crystal  symmetry  theory  remark  bulk modulus [GPa]
Ga₅InN₃As₃  Pmm2  DFT (PBEsol)  -  98
EuLi4P3  P4/mmm  HSE06 hybrid DFT  -  43
lead zinc telluride (Pb₃Zn₂Te₅)  Cm  PET-OMat-S (machine-learned potential)  doubtful: it relaxed to a cell whose proportions differ from the given one's by over 8%  22
Sc₄FePt intermetallic  P4/mmm  PET-OMat-S (machine-learned potential)  -  66